Computed values

We ran r2SCAN on an O atom (bonded to 1 In, 2 Ga and 1 Zn; 3.16 Å from the defect) at an O vacancy (charge 0; the missing O was bonded to 2 In and 1 Ga; nearest metals Ga at 1.7 Å, In at 1.9 Å, In at 2.7 Å, In at 3.5 Å and In at 3.6 Å) in amorphous InGaZnO4 (remark: such values missed their lab check; a learned potential made the glass) and found that its ¹⁷O quadrupolar coupling constant C_Q is 4.12 MHz and its EFG asymmetry parameter η is 0.79.